Relaxed structures from a DFT study of interstitial H at the Ga core of the 30° Shockley partial in GaP (F-43m)

They can include metastable forms and reference structures, such as a clean host or a free molecule. Learned potentials proposed many of the starting structures, and made any amorphous part.

The defect in the perfect supercell (Ga288HP288, charge -1), relaxed in r2SCAN:
577
Lattice="20.0321 -18.8864 0 20.0321 18.8864 0 0 0 15.4207" pbc="T T T"
P 20.033 -16.525 0
Ga 22.256 -15.741 0.002
P 15.582 -13.366 0.002
P 22.258 -13.38 0.001
Ga 17.808 -12.585 0
Ga 24.483 -12.595 0.001
P 11.128 -10.224 0
P 17.809 -10.225 0.001
P 24.483 -10.235 0.001
Ga 26.71 -9.45 -0.001
Ga 13.354 -9.441 0
Ga 20.035 -9.442 0
P 13.355 -7.081 0
P 20.037 -7.082 0
P 26.716 -7.089 -0.001
Ga 8.9 -6.295 0
Ga 15.582 -6.297 0
Ga 22.264 -6.296 0
P 8.9 -3.935 0
P 15.582 -3.937 0
P 22.264 -3.936 0
Ga 11.127 -3.151 0
Ga 17.81 -3.153 0
Ga 4.444 -3.149 -0.001
Ga 31.138 -3.071 0.043
P 4.448 -0.79 0
P 11.128 -0.792 0
P 17.809 -0.794 0
P 24.489 -0.787 0
Ga 6.673 -0.006 0
Ga 13.355 -0.008 0
Ga 20.035 -0.005 -0.001
Ga 26.721 -0.003 -0.001
P 6.674 2.353 0
P 13.355 2.35 0
P 20.034 2.356 0
P 26.713 2.362 0
P 33.388 2.373 0.003
Ga 8.9 3.136 0.001
Ga 15.583 3.134 0
Ga 22.26 3.145 0
Ga 28.936 3.162 -0.001
Ga 35.611 3.16 -0.001
P 8.9 5.492 0.001
P 15.583 5.491 0.002
P 22.257 5.506 0
P 28.932 5.523 0
Ga 11.128 6.275 0.003
Ga 17.805 6.288 0.001
Ga 24.483 6.295 -0.001
Ga 31.16 6.301 0
P 11.128 8.627 0.002
P 17.804 8.648 0.001
P 24.481 8.657 0
Ga 13.369 9.384 0.023
Ga 20.027 9.441 0
Ga 26.705 9.448 0
P 13.367 11.713 0.022
P 20.026 11.801 -0.001
P 26.705 11.808 0
Ga 22.25 12.589 0
P 22.252 14.95 -0.001
Ga 17.791 15.737 -0.001
Ga 20.03 18.883 0.004
P 31.123 -0.705 0.063
Ga 18.915 -15.741 1.926
P 18.919 -13.378 1.928
P 25.597 -13.382 1.928
Ga 14.467 -12.584 1.929
Ga 21.144 -12.593 1.928
P 14.468 -10.223 1.929
P 21.146 -10.232 1.928
P 27.824 -10.238 1.927
Ga 10.014 -9.44 1.928
Ga 16.695 -9.442 1.928
Ga 23.372 -9.445 1.927
P 10.014 -7.08 1.927
P 16.696 -7.082 1.928
P 23.375 -7.084 1.927
P 30.051 -7.095 1.926
Ga 12.241 -6.296 1.928
Ga 18.923 -6.298 1.927
Ga 25.604 -6.296 1.924
Ga 32.28 -6.316 1.911
P 32.271 -3.95 1.918
P 5.56 -3.933 1.927
P 12.242 -3.937 1.927
P 18.923 -3.939 1.927
P 25.602 -3.934 1.928
Ga 14.469 -3.153 1.927
Ga 21.15 -3.151 1.927
Ga 7.786 -3.15 1.927
Ga 27.833 -3.149 1.919
Ga 34.491 -3.149 1.916
P 1.115 -0.788 1.93
P 7.788 -0.791 1.928
P 14.469 -0.794 1.927
P 21.148 -0.791 1.927
P 27.822 -0.78 1.935
P 34.492 -0.785 1.918
Ga 3.337 -0.002 1.929
Ga 10.014 -0.007 1.928
Ga 16.696 -0.009 1.927
Ga 23.375 -0.003 1.926
Ga 36.718 -0.004 1.921
P 16.696 2.349 1.928
P 3.339 2.359 1.929
P 10.015 2.351 1.929
P 23.373 2.359 1.927
P 36.722 2.361 1.925
Ga 5.563 3.144 1.928
Ga 12.242 3.135 1.929
Ga 18.921 3.141 1.927
Ga 25.6 3.147 1.927
Ga 32.273 3.16 1.927
P 12.244 5.491 1.931
P 18.92 5.502 1.928
P 25.595 5.51 1.927
P 32.273 5.522 1.93
Ga 7.791 6.29 1.927
Ga 14.476 6.264 1.939
Ga 21.144 6.293 1.927
Ga 27.819 6.304 1.928
P 14.48 8.613 1.948
P 21.142 8.654 1.927
P 27.818 8.665 1.927
Ga 10.02 9.432 1.925
Ga 16.692 9.434 1.931
Ga 23.367 9.443 1.927
P 16.689 11.796 1.926
P 23.366 11.804 1.927
Ga 18.91 12.589 1.927
Ga 25.59 12.594 1.926
P 18.914 14.952 1.926
Ga 21.138 15.737 1.928
Ga 30.03 0.074 1.957
P 30.032 2.421 1.952
Ga 31.168 -3.149 3.845
Ga 33.382 -0.004 3.849
P 20.03 -16.527 3.855
Ga 22.255 -15.741 3.855
P 15.579 -13.377 3.855
P 22.258 -13.38 3.855
Ga 17.804 -12.593 3.855
Ga 24.484 -12.593 3.855
P 11.127 -10.223 3.856
P 17.807 -10.231 3.855
P 24.486 -10.233 3.855
Ga 13.354 -9.441 3.856
Ga 20.033 -9.446 3.855
Ga 26.713 -9.445 3.854
P 13.354 -7.081 3.856
P 20.035 -7.085 3.855
P 26.714 -7.085 3.854
Ga 8.9 -6.294 3.855
Ga 15.582 -6.298 3.855
Ga 22.262 -6.298 3.855
Ga 28.942 -6.297 3.852
P 8.901 -3.934 3.855
P 15.582 -3.938 3.855
P 22.261 -3.938 3.855
P 28.939 -3.936 3.853
P 35.606 -3.936 3.85
Ga 11.128 -3.151 3.855
Ga 17.81 -3.155 3.854
Ga 4.446 -3.148 3.855
Ga 24.489 -3.15 3.855
P 4.451 -0.788 3.857
P 11.129 -0.792 3.855
P 17.809 -0.796 3.854
P 24.48 -0.788 3.858
P 31.154 -0.78 3.854
P 37.833 -0.787 3.853
Ga 6.676 -0.003 3.856
Ga 13.356 -0.008 3.856
Ga 20.034 -0.006 3.854
Ga 26.707 -0.002 3.856
P 13.357 2.35 3.857
P 6.677 2.358 3.856
P 20.034 2.355 3.854
P 26.707 2.364 3.858
P 33.383 2.362 3.854
Ga 8.903 3.143 3.856
Ga 15.586 3.13 3.859
Ga 22.259 3.145 3.854
Ga 35.608 3.145 3.853
Ga 28.924 3.18 3.872
P 8.905 5.503 3.855
P 15.588 5.485 3.863
P 22.257 5.506 3.854
P 28.925 5.537 3.865
Ga 11.132 6.289 3.855
Ga 17.809 6.288 3.857
Ga 24.482 6.296 3.854
Ga 31.158 6.303 3.857
P 11.131 8.648 3.855
P 17.808 8.648 3.857
P 24.481 8.658 3.854
Ga 13.359 9.435 3.856
Ga 20.03 9.441 3.856
Ga 26.703 9.452 3.852
P 13.354 11.796 3.853
P 20.028 11.802 3.854
P 26.704 11.811 3.853
Ga 15.577 12.589 3.853
Ga 22.252 12.59 3.855
P 22.254 14.951 3.855
Ga 17.798 15.737 3.853
Ga 20.026 18.884 3.855
Ga 18.915 -15.742 5.783
P 18.918 -13.38 5.783
P 25.597 -13.381 5.783
Ga 14.466 -12.592 5.783
Ga 21.144 -12.593 5.783
P 14.467 -10.23 5.783
P 21.146 -10.232 5.783
P 27.825 -10.234 5.783
Ga 10.013 -9.437 5.783
Ga 16.693 -9.446 5.783
Ga 23.373 -9.445 5.783
P 10.014 -7.077 5.783
P 16.695 -7.085 5.783
P 23.375 -7.085 5.783
P 30.051 -7.086 5.783
Ga 12.241 -6.295 5.783
Ga 18.922 -6.3 5.783
Ga 25.603 -6.297 5.783
Ga 32.278 -6.296 5.783
P 5.561 -3.933 5.783
P 12.242 -3.936 5.783
P 18.921 -3.94 5.783
P 25.601 -3.936 5.783
P 32.271 -3.932 5.782
Ga 14.469 -3.153 5.783
Ga 21.148 -3.152 5.783
Ga 7.787 -3.149 5.783
Ga 27.83 -3.148 5.783
Ga 34.498 -3.149 5.783
P 1.109 -0.788 5.783
P 7.791 -0.789 5.783
P 14.47 -0.795 5.783
P 21.142 -0.792 5.783
P 27.822 -0.786 5.783
P 34.494 -0.786 5.783
Ga 3.334 -0.002 5.783
Ga 10.016 -0.004 5.783
Ga 16.698 -0.014 5.783
Ga 23.367 -0.003 5.783
Ga 30.053 -0.002 5.783
Ga 36.719 -0.003 5.783
P 16.701 2.342 5.783
P 3.337 2.359 5.783
P 10.017 2.355 5.783
P 23.367 2.36 5.783
P 30.043 2.367 5.783
P 36.722 2.36 5.783
Ga 5.563 3.145 5.783
Ga 12.244 3.14 5.783
Ga 18.923 3.14 5.783
Ga 25.593 3.149 5.783
Ga 32.271 3.147 5.783
P 12.244 5.499 5.783
P 18.923 5.5 5.783
P 25.592 5.513 5.783
P 32.271 5.511 5.783
Ga 7.792 6.293 5.783
Ga 14.471 6.285 5.783
Ga 21.146 6.292 5.783
Ga 27.81 6.323 5.783
P 14.47 8.645 5.783
P 21.145 8.654 5.783
P 27.814 8.678 5.783
Ga 10.02 9.441 5.783
Ga 16.693 9.44 5.783
Ga 23.369 9.443 5.783
P 16.69 11.801 5.783
P 23.367 11.804 5.783
Ga 18.914 12.589 5.783
Ga 25.591 12.593 5.783
P 18.913 14.951 5.783
Ga 21.138 15.737 5.783
P 20.03 -16.527 7.711
Ga 22.255 -15.741 7.71
P 15.579 -13.377 7.71
P 22.258 -13.38 7.71
Ga 17.804 -12.593 7.71
Ga 24.484 -12.593 7.71
P 11.127 -10.223 7.709
P 17.806 -10.231 7.71
P 24.486 -10.233 7.71
Ga 13.354 -9.441 7.709
Ga 20.033 -9.446 7.71
Ga 26.713 -9.445 7.711
P 13.354 -7.081 7.71
P 20.035 -7.085 7.71
P 26.714 -7.085 7.711
Ga 8.9 -6.294 7.711
Ga 15.582 -6.298 7.71
Ga 22.262 -6.298 7.711
Ga 28.942 -6.297 7.714
P 8.901 -3.934 7.71
P 15.582 -3.938 7.71
P 22.261 -3.938 7.71
P 28.939 -3.936 7.713
P 35.606 -3.936 7.715
Ga 11.128 -3.151 7.71
Ga 17.81 -3.155 7.711
Ga 4.446 -3.148 7.71
Ga 24.489 -3.15 7.711
Ga 31.168 -3.148 7.72
P 4.451 -0.788 7.709
P 11.129 -0.792 7.71
P 17.809 -0.796 7.712
P 24.48 -0.788 7.707
P 31.154 -0.78 7.711
P 37.833 -0.787 7.712
Ga 6.676 -0.003 7.709
Ga 13.356 -0.008 7.71
Ga 20.034 -0.006 7.712
Ga 26.707 -0.002 7.71
Ga 33.382 -0.004 7.716
P 13.357 2.35 7.709
P 6.677 2.358 7.71
P 20.034 2.355 7.711
P 26.707 2.364 7.707
P 33.383 2.362 7.711
Ga 8.903 3.143 7.71
Ga 15.586 3.13 7.706
Ga 22.259 3.145 7.712
Ga 35.608 3.145 7.712
Ga 28.924 3.18 7.694
P 8.905 5.503 7.71
P 15.588 5.485 7.702
P 22.257 5.506 7.711
P 28.925 5.537 7.7
Ga 11.132 6.288 7.71
Ga 17.808 6.288 7.709
Ga 24.482 6.296 7.711
Ga 31.158 6.303 7.708
P 11.131 8.648 7.71
P 17.808 8.648 7.708
P 24.481 8.658 7.711
Ga 13.359 9.435 7.709
Ga 20.03 9.441 7.71
Ga 26.703 9.452 7.713
P 13.354 11.796 7.712
P 20.028 11.802 7.711
P 26.704 11.811 7.712
Ga 15.576 12.589 7.713
Ga 22.252 12.59 7.71
P 22.254 14.951 7.71
Ga 17.798 15.737 7.712
Ga 20.026 18.884 7.71
Ga 18.915 -15.741 9.639
P 18.919 -13.378 9.638
P 25.597 -13.382 9.637
Ga 14.467 -12.584 9.637
Ga 21.144 -12.593 9.638
P 14.468 -10.223 9.636
P 21.146 -10.232 9.637
P 27.824 -10.238 9.638
Ga 10.014 -9.44 9.638
Ga 16.695 -9.442 9.637
Ga 23.372 -9.445 9.638
P 10.014 -7.08 9.638
P 16.696 -7.082 9.637
P 23.375 -7.084 9.638
P 30.051 -7.095 9.639
Ga 12.241 -6.296 9.638
Ga 18.923 -6.298 9.638
Ga 25.604 -6.296 9.641
P 32.271 -3.95 9.647
P 5.56 -3.933 9.638
P 12.241 -3.937 9.638
P 18.923 -3.939 9.638
P 25.602 -3.934 9.638
Ga 14.469 -3.153 9.638
Ga 21.15 -3.151 9.639
Ga 7.786 -3.15 9.638
Ga 27.833 -3.149 9.646
Ga 34.491 -3.149 9.65
P 1.115 -0.788 9.635
P 7.788 -0.79 9.637
P 14.469 -0.794 9.638
P 21.148 -0.791 9.639
P 27.822 -0.78 9.63
P 34.492 -0.785 9.647
Ga 3.337 -0.002 9.636
Ga 10.014 -0.007 9.637
Ga 16.696 -0.009 9.638
Ga 23.375 -0.003 9.639
Ga 36.718 -0.004 9.644
Ga 30.03 0.074 9.608
P 16.696 2.349 9.637
P 3.339 2.359 9.636
P 10.015 2.352 9.637
P 23.373 2.359 9.638
P 30.032 2.421 9.613
P 36.722 2.361 9.64
Ga 5.563 3.144 9.637
Ga 12.242 3.135 9.636
Ga 18.921 3.141 9.638
Ga 25.6 3.147 9.638
Ga 32.273 3.16 9.638
P 12.244 5.491 9.634
P 18.92 5.502 9.638
P 25.596 5.51 9.638
P 32.273 5.522 9.635
Ga 7.791 6.29 9.638
Ga 14.476 6.264 9.626
Ga 21.144 6.293 9.638
Ga 27.819 6.304 9.638
P 14.48 8.613 9.618
P 21.142 8.654 9.638
P 27.818 8.665 9.638
Ga 10.02 9.432 9.641
Ga 16.692 9.435 9.635
Ga 23.367 9.443 9.639
P 16.689 11.796 9.639
P 23.366 11.804 9.638
Ga 18.91 12.589 9.638
Ga 25.59 12.594 9.639
P 18.914 14.952 9.639
Ga 21.138 15.737 9.637
Ga 32.28 -6.316 9.654
Ga 31.138 -3.07 11.522
P 31.123 -0.705 11.502
Ga 13.369 9.384 11.542
P 13.366 11.713 11.544
P 20.033 -16.525 11.565
Ga 22.256 -15.741 11.564
P 15.582 -13.366 11.563
P 22.258 -13.38 11.565
Ga 17.808 -12.585 11.565
Ga 24.483 -12.595 11.564
P 11.128 -10.224 11.565
P 17.809 -10.225 11.565
P 24.483 -10.235 11.565
Ga 26.71 -9.45 11.566
Ga 13.354 -9.441 11.565
Ga 20.035 -9.442 11.565
P 13.355 -7.081 11.565
P 20.037 -7.082 11.565
P 26.716 -7.089 11.566
Ga 8.9 -6.295 11.565
Ga 15.582 -6.297 11.565
Ga 22.264 -6.296 11.566
Ga 28.951 -6.315 11.578
P 35.604 -3.951 11.572
P 8.9 -3.935 11.565
P 15.582 -3.937 11.565
P 22.264 -3.936 11.566
P 28.946 -3.95 11.568
Ga 11.127 -3.151 11.565
Ga 17.81 -3.153 11.566
Ga 4.444 -3.149 11.566
Ga 24.493 -3.149 11.568
P 4.448 -0.79 11.565
P 11.128 -0.792 11.565
P 17.809 -0.794 11.566
P 24.49 -0.787 11.566
P 37.843 -0.782 11.568
Ga 6.673 -0.006 11.565
Ga 13.355 -0.008 11.565
Ga 20.035 -0.005 11.566
Ga 26.721 -0.003 11.566
Ga 33.375 0.003 11.585
P 6.674 2.353 11.565
P 13.355 2.35 11.565
P 20.034 2.356 11.566
P 26.712 2.362 11.565
P 33.388 2.373 11.563
Ga 8.9 3.136 11.564
Ga 15.583 3.134 11.565
Ga 22.26 3.145 11.566
Ga 28.936 3.162 11.566
Ga 35.611 3.16 11.566
P 8.9 5.492 11.565
P 15.583 5.49 11.563
P 22.257 5.506 11.566
P 28.932 5.523 11.566
Ga 11.128 6.275 11.562
Ga 17.805 6.288 11.565
Ga 24.483 6.295 11.566
Ga 31.16 6.301 11.566
P 11.128 8.627 11.563
P 17.804 8.648 11.565
P 24.481 8.657 11.566
Ga 20.027 9.441 11.566
Ga 26.705 9.448 11.566
P 20.026 11.801 11.566
P 26.705 11.808 11.566
Ga 15.561 12.57 11.569
Ga 22.25 12.589 11.566
P 22.252 14.95 11.566
Ga 17.791 15.737 11.566
Ga 20.03 18.883 11.561
Ga 18.939 -15.709 13.493
P 18.933 -13.354 13.493
P 25.585 -13.397 13.493
Ga 14.467 -12.586 13.493
Ga 21.155 -12.579 13.493
P 27.799 -10.272 13.493
P 14.468 -10.225 13.493
P 21.152 -10.222 13.493
Ga 10.014 -9.44 13.493
Ga 16.695 -9.442 13.493
Ga 23.378 -9.44 13.493
P 30.025 -7.172 13.493
P 10.014 -7.08 13.493
P 16.696 -7.082 13.493
P 23.379 -7.08 13.493
Ga 32.276 -6.499 13.494
Ga 12.241 -6.296 13.493
Ga 18.923 -6.298 13.493
Ga 25.607 -6.295 13.493
H 32.277 -4.955 13.495
P 5.56 -3.935 13.493
P 12.241 -3.936 13.493
P 18.923 -3.938 13.493
P 25.609 -3.934 13.493
Ga 7.786 -3.15 13.493
Ga 14.468 -3.152 13.493
Ga 21.151 -3.151 13.493
Ga 27.842 -3.148 13.493
Ga 34.548 -3.072 13.493
P 32.274 -2.882 13.493
P 1.108 -0.79 13.493
P 7.788 -0.791 13.493
P 14.469 -0.793 13.493
P 21.149 -0.79 13.493
P 27.835 -0.784 13.493
P 34.574 -0.706 13.493
Ga 3.331 -0.006 13.493
Ga 10.014 -0.007 13.493
Ga 16.696 -0.009 13.493
Ga 23.377 -0.003 13.493
Ga 30.072 0.004 13.493
Ga 36.761 0.073 13.493
P 16.696 2.35 13.493
P 3.332 2.353 13.493
P 10.014 2.351 13.493
P 23.373 2.359 13.493
P 30.045 2.375 13.493
P 36.755 2.419 13.493
Ga 5.556 3.134 13.493
Ga 12.242 3.136 13.493
Ga 18.921 3.142 13.493
Ga 25.601 3.146 13.493
Ga 32.274 3.154 13.493
P 12.242 5.492 13.493
P 18.919 5.502 13.493
P 25.596 5.51 13.493
P 32.273 5.517 13.493
Ga 7.776 6.266 13.493
Ga 14.471 6.274 13.493
Ga 21.144 6.292 13.493
Ga 27.82 6.305 13.493
P 14.469 8.626 13.493
P 21.142 8.653 13.493
P 27.819 8.665 13.493
Ga 9.991 9.385 13.493
Ga 16.687 9.431 13.493
Ga 23.366 9.442 13.493
P 16.688 11.791 13.493
P 23.366 11.803 13.493
Ga 18.908 12.588 13.493
Ga 25.59 12.592 13.493
P 18.91 14.949 13.493
Ga 21.134 15.736 13.493
Ga 28.951 -6.315 15.408
P 35.603 -3.951 15.414
P 28.946 -3.95 15.418
Ga 24.493 -3.149 15.419
P 37.843 -0.782 15.417
Ga 33.375 0.003 15.401
Ga 15.561 12.57 15.417
